According to MVS, Cu₈Ge (space group I4/mmm, No. 139) (under 20 GPa) has a density of electronic states g(E) within roughly 0.2 eV on either side of the Fermi level of 0.255 states/eV per atom.
At the DFT (PBEsol) level, SiGe2 (space group Fddd) shows a density of electronic states g(E) within roughly 0.2 eV on either side of the Fermi level of 0.446 states/eV per atom.
At the TM level, AgCdFSe (space group P4/nmm, No. 129) (at the lattice parameters of AgPbSeF) shows a density of electronic states g(E) within roughly 0.2 eV on either side of the Fermi level of 0.153 states/eV per atom.
According to PBEsol+SOC, Ga₇Ti (space group Fm-3m, No. 225) ((001) biaxial strain, ε = +0.5%) has a density of electronic states g(E) within roughly 0.2 eV on either side of the Fermi level of 0.531 states/eV per atom, an E_strained − E_unstrained of 0.305 meV/atom and a mean in-plane stress σ∥ (positive = tensile) of 0.559 GPa.
According to DFT (r2SCAN), Ag₂CaGe₂Sc (space group P-3m1, No. 164) has a density of electronic states g(E) within roughly 0.2 eV on either side of the Fermi level of 0.396 states/eV per atom.
According to DFT (r2SCAN), TiCoCu (space group I4mm) (at 2.5 GPa) has a density of electronic states g(E) within roughly 0.2 eV on either side of the Fermi level of 0.609 states/eV per atom, a mean Fermi speed of 2.680 10⁵ m/s, a spin polarization around the Fermi energy of -45.67 % and a maximum local spin moment of 1.235 μB.
At the WC level, CrMnW₂ (space group Fm-3m, No. 225) (at the lattice parameters of Nb₂CrMn) shows a density of electronic states g(E) within roughly 0.2 eV on either side of the Fermi level of 0.920 states/eV per atom, a mean Fermi speed of 2.991 10⁵ m/s and a maximum local spin moment of 0.000 μB.
According to WC, MnRhCoSi (space group F-43m) (-3% biaxial strain in the (001) plane) has a density of electronic states g(E) within roughly 0.2 eV on either side of the Fermi level of 0.539 states/eV per atom, a mean Fermi speed of 3.412 10⁵ m/s, a spin polarization around the Fermi energy of 2.77 % and a maximum local spin moment of 3.172 μB.
According to DFT (r2SCAN), Ge₂MgPdPt (space group I-4m2, No. 119) has a density of electronic states g(E) within roughly 0.2 eV on either side of the Fermi level of 0.393 states/eV per atom.
At the revTPSS level, Ti3Sb (space group Pm-3n) shows a density of electronic states g(E) within roughly 0.2 eV on either side of the Fermi level of 1.664 states/eV per atom.
At the DFT (r2SCAN) level, As₃Sc₂Ti (space group I4/mmm, No. 139) shows a density of electronic states g(E) within roughly 0.2 eV on either side of the Fermi level of 0.413 states/eV per atom.
At the rMS-RPBEl level, cubic BaNbO₃ ((110) biaxial strain, ε = -1%) shows a density of electronic states g(E) within roughly 0.2 eV on either side of the Fermi level of 0.251 states/eV per atom, an E_strained − E_unstrained of 2.831 meV/atom and a mean in-plane stress σ∥ (positive = tensile) of -3.083 GPa.